First-principles data

## AgAlO2 in P63/mmc, +3.6% shear strain between [11-20] and [1-100]
HSE06 hybrid DFT results
theoretical minimum vertical band gap: 4.147 eV
strain energy: 5.052 meV atom⁻¹
stress in shear: 3.966 GPa

## Ti3NbSiC2 in Cmcm, no. 63
r2SCAN meta-GGA results
theoretical density: 5.307 g/cm3
mean NN distance: 2.181 Å
a-axis length: 3.214 Å
cell parameter along the b axis: 10.25 Å
cell parameter along the c axis: 10.96 Å
⟨dNN⟩ (Nb site, 2-fold coordination): 2.171 Å